* SiH2I2 on the clean rutile TiO2(110) surface, coverage 0.87 per nm², reacted: split into SiH2I (on O and Ti) and I (on Ti), 1 I-Si bond opened: rev-vdW-DF2//r2SCAN+rVV10 (remark: not checked against measurements; depends on the slab's thickness; other products may be lower) reactive adsorption energy from the gas (negative if exothermic) -1.99 eV
* InMe3 adsorbed on bare diamond(100), with symmetric dimers (2×1), coverage 0.99 per nm², reacted: split into InCH3 (on C) and 2 × CH3 (on C), 2 In-C bonds opened: RPBE-D3//r2SCAN+rVV10 (remark: the same calculation in r2SCAN+rVV10 missed its lab check) reactive adsorption energy from the gas (negative if exothermic) -5.53 eV
* H2O2 on the clean rutile SnO2(110) surface, coverage 0.78 per nm², reacted: split into O2H (on Sn) and H (on O), 1 O-H bond opened: ωB97M-V//r2SCAN+rVV10 (remark: depends on the slab's thickness; other products may be lower) reactive adsorption energy from the gas (negative if exothermic) -2.26 eV
* W(CO)6 adsorbed on aminated monoclinic HfO2(001), with 3.8 bridging NH2 and 3.8 bridging OH per nm², coverage 0.95 per nm², reacted: WC6H2NO6 (with NH2 from the surface, on Hf): rev-vdW-DF2//r2SCAN+rVV10 (remark: not checked against measurements; the surface is metastable, as it has a lower form; other products may be lower) reactive adsorption energy from the gas (negative if exothermic) -0.70 eV
* GaMe3 adsorbed on Ge(100)-(2×1), with one SH and one H on each dimer, and every SH on the same side of the row, coverage 0.78 per nm², reacted: split into GaC2H7S (with SH from the surface, unbound) and CH3 (on Ge), 1 Ga-C bond opened: r2SCAN+rVV10 (remark: not checked against measurements; other products may be lower) reactive adsorption energy from the gas (negative if exothermic) -0.99 eV
* hexafluorobutadiene adsorbed on bare θ-TaN(0001), ending in Ta, coverage 1.12 per nm², reacted: split into C4F3 (on Ta) and 3 × F (on Ta), 3 C-F bonds opened: r2SCAN+rVV10 (remark: this method missed its lab check; the surface is metastable, as it has a lower form; other products may be lower) reactive adsorption energy from the gas (negative if exothermic) -14.48 eV
* MoO2Cl2 on unpassivated IrO2(110), coverage 0.83 per nm², reacted: split into MoO2Cl (on Ir and O) and Cl (on Ir), 1 Mo-Cl bond opened: vdW-DF2 (remark: the same calculation in r2SCAN+rVV10 missed its lab check; the thin slab distorts; other products may be lower) reactive adsorption energy from the gas (negative if exothermic) -3.00 eV
* HBr on the bare copper (110) surface, coverage 0.93 per nm², reacted: split into Br (on Cu) and H (on Cu), 1 Br-H bond opened: r2SCAN+rVV10 (remark: this method missed its lab check) reactive adsorption energy from the gas (negative if exothermic) -2.19 eV
* WCl5 on the hydroxylated (111) surface of cubic bixbyite Y2O3, 3.1 bridging OH nm⁻², coverage 0.52 per nm², reacted: split into WCl4 (on O and Y) and Cl (on Y), 1 W-Cl bond opened: ωB97M-V//r2SCAN+rVV10 (remark: not checked against measurements; other products may be lower) reactive adsorption energy from the gas (negative if exothermic) -5.15 eV
* SiH2I2 adsorption on clean P6_3mc ZnO(10-10), coverage 0.75 per nm², reacted: split into SiH2I (on O and Zn) and I (on Zn), 1 I-Si bond opened: RPBE-D3//r2SCAN+rVV10 (remark: not checked against measurements; other products may be lower) reactive adsorption energy from the gas (negative if exothermic) -2.99 eV
* SiH2I2 adsorbed on fluorinated bixbyite In2O3(111), with 3.4 bridging F per nm², coverage 0.56 per nm², reacted: split into SiH2I (on O) and I (on In), 1 I-Si bond opened: rev-vdW-DF2//r2SCAN+rVV10 (remark: not checked against measurements; other products may be lower) reactive adsorption energy from the gas (negative if exothermic) -2.21 eV
* H2O2 adsorbed on bare Pt(111), coverage 0.94 per nm², reacted: split into 2 × OH (on Pt), 1 O-O bond opened: RPBE (remark: the same calculation in r2SCAN+rVV10 missed its lab check; other products may be lower) reactive adsorption energy from the gas (negative if exothermic) -1.73 eV
* CF2 adsorbate on non-crystalline Ta2O5 with an areal density of 4.7 OH groups per nm², coverage 0.79 per nm², reacted: CHF2 (with H from the surface, on O): RPBE-D3//r2SCAN+rVV10 (remark: not checked against measurements; one small patch, and a learned potential made the glass; the surface is metastable, as it has a lower form; other products may be lower) reactive adsorption energy from the gas (negative if exothermic) -3.06 eV
* SiMe3(NMe2) adsorbed on bare 4H-SiC(11-20), coverage 0.93 per nm², reacted: split into SiC4H12N (on C and Si) and CH3 (on Si), 1 Si-C bond opened: RPBE-D3//r2SCAN+rVV10 (remark: the same calculation in r2SCAN+rVV10 missed its lab check; other products may be lower) reactive adsorption energy from the gas (negative if exothermic) -3.79 eV
* SiMe3Cl adsorbed on hydroxylated monoclinic ZrO2(-111), with 2.3 terminal OH, 2.3 bridging OH and 2.3 H2O per nm², coverage 0.75 per nm², reacted: split into SiC3H9 (on O) and Cl (on Zr), 1 Si-Cl bond opened: rev-vdW-DF2//r2SCAN+rVV10 (remark: not checked against measurements; other products may be lower) reactive adsorption energy from the gas (negative if exothermic) -1.22 eV
* HBr on a hydroxylated MgO(111) slab, bridging OH density 13.1 nm⁻², coverage 1.09 per nm², reacted: split into Br (unbound) and H (on O), 1 Br-H bond opened: r2SCAN+rVV10 (remark: not checked against measurements; other products may be lower) reactive adsorption energy from the gas (negative if exothermic) -1.28 eV
* CF2 on GaN(0001) with 75% of the top-layer Ga atoms bonded to H, coverage 0.95 per nm², reacted: CHF2 (with H from the surface, on Ga): HSE06-D3//r2SCAN+rVV10 (remark: not checked against measurements; the slab has an unscreened polarization field; other products may be lower) reactive adsorption energy from the gas (negative if exothermic) -2.78 eV
* SiH2(NHtBu)2 adsorbed on bare Si0.5Ge0.5(100), with buckled dimers (p(2×2)), coverage 0.41 per nm², reacted: split into SiC4H12N (on Ge and Si) and C4H10N (on Si), 1 Si-N bond opened: rev-vdW-DF2//r2SCAN+rVV10 (remark: the same calculation in r2SCAN+rVV10 missed its lab check; one random arrangement of the alloy; other products may be lower) reactive adsorption energy from the gas (negative if exothermic) -2.30 eV
* CF3 on 1 ML H-capped Si(111) (one H atop each top Si), coverage 0.87 per nm², reacted: CHF3 (with H from the surface, unbound): r2SCAN+rVV10 (remark: not checked against measurements; other products may be lower) reactive adsorption energy from the gas (negative if exothermic) -1.30 eV
* acetylacetone (enol) adsorbed on bare β-Si3N4(10-10), coverage 0.76 per nm², reacted: split into C5H7O2 (on Si) and H (on N), 1 O-H bond opened: RPBE-D3//r2SCAN+rVV10 (remark: not checked against measurements; other products may be lower) reactive adsorption energy from the gas (negative if exothermic) -5.17 eV
* Zr(NMe2)4 adsorbed on α-cristobalite SiO2(101) with 4.9 F per nm², coverage 0.61 per nm², reacted: split into ZrC6H18N3F (with F from the surface, on O and Si) and C2H6N (on Si), 1 Zr-N bond opened: HSE06-D3//r2SCAN+rVV10 (remark: not checked against measurements; other products may be lower) reactive adsorption energy from the gas (negative if exothermic) -1.17 eV
* BCl3 on unpassivated RuO2(110), coverage 0.85 per nm², reacted: split into BCl2 (on O and Ru) and Cl (on Ru), 1 B-Cl bond opened: r2SCAN+rVV10 (remark: this method missed its lab check; the slab's magnetism is unchecked; the slab's magnetism is probably much exaggerated; other products may be lower) reactive adsorption energy from the gas (negative if exothermic) -3.02 eV
* WCl5* on β-Ga2O3(010) fluorinated with 2.9 on-top and 8.7 bridging F per nm², coverage 0.73 per nm², reacted: split into WCl4 (on F and Ga) and Cl (on Ga), 1 W-Cl bond opened: r2SCAN+rVV10 (remark: not checked against measurements; the surface is metastable, as it has a lower form; other products may be lower) reactive adsorption energy from the gas (negative if exothermic) -2.58 eV
* acetic acid molecule adsorbed on the bare (100) surface of NiO, coverage 0.73 per nm², reacted: split into C2H3O2 (on Ni) and H (on O), 1 O-H bond opened: HSE06-D3//r2SCAN+rVV10 (remark: not checked against measurements; no Hubbard U; other products may be lower) reactive adsorption energy from the gas (negative if exothermic) -1.31 eV
* (CH3)3SiCl adsorbed on bare Ni(100), coverage 1.04 per nm², reacted: split into SiC3H9 (on Ni) and Cl (on Ni), 1 Si-Cl bond opened: r2SCAN+rVV10 (remark: this method missed its lab check; other products may be lower) reactive adsorption energy from the gas (negative if exothermic) -2.20 eV
* aniline adsorbed on hydroxylated α-Al2O3(0001), with 5.1 terminal OH and 5.1 bridging OH per nm², coverage 0.73 per nm², reacted: C6H8N (with H from the surface, unbound): r2SCAN+rVV10 (remark: not checked against measurements; other products may be lower) reactive adsorption energy from the gas (negative if exothermic) -1.75 eV
* Si2H6 adsorbed on bare Pd(111), coverage 0.95 per nm², reacted: split into 2 × SiH (on Pd) and 4 × H (on Pd), 4 Si-H and 1 Si-Si bonds opened: rev-vdW-DF2 (remark: the same calculation in r2SCAN+rVV10 missed its lab check) reactive adsorption energy from the gas (negative if exothermic) -5.28 eV